ScCu2AlO4 (P-3m1)
functional: DFT-PBE
remark: doubtful
hole effective mass m_h* harmonically averaged over directions: 1.441 m0

Ru3Pt (#71)
functional: TPSS
DOS within ~0.2 eV of E_F: 1.407 states/eV per atom
Fermi velocity averaged over the Fermi surface: 3.305 10⁵ m/s

ScMnNiGa2 (#129)
functional: DFT-PBE
ΔE_f: -0.4 eV atom⁻¹

BeCdSi2P4 (#82), at 8 GPa
functional: DFT-PBE
relative volume change: -7.791 %